Computed values

With MS-B86bl, we obtain for a neutral N interstitial in Sc3GeN2 [P63/mmc] (36-atom cell) a density of states within about 0.4 eV of the Fermi level of 0.208 states/eV per atom.
Calculations on Sc$_2$Pd$_3$Al [P$\bar{3}$m1] with r2SCAN yield a density of states within about 0.4 eV of the Fermi level of 0.523 states/eV per atom.
Calculations on an antimony atom occupying a tin lattice site ($\mathrm{Sb_{Sn}}$) (site 1 of 2) in CdSn$_3$Te$_4$ [P4/mmm] (1 out of 12) with r2SCAN (remark: doubtful) yield a density of states within about 0.4 eV of the Fermi level of 0.203 states/eV per atom.
Calculations on Sn substituting for Ge (site 1 of 2) in Ba4Ge2O [P21/m] (1 in 8) with HSE12s yield a density of states within about 0.4 eV of the Fermi level of 0.247 states/eV per atom.